DFT results

tetragonal Mn2Ir in I41/amd, no. 141 / r2SCAN / ΔH_f -0.41 eV per atom
triclinic HfSnMoTe6 in P-1, no. 2 / r2SCAN+rVV10 (remark: the magnetic order is undecided) / net magnetic moment μ 0.02 μB per atom
cubic TaV3Ru4 in Im-3m, no. 229 / r2SCAN / net magnetic moment μ 0.41 μB per atom
LaCo9Si4 in I4/mcm, (110) surface / PBEsol / surface energy γ 2.29 J m-2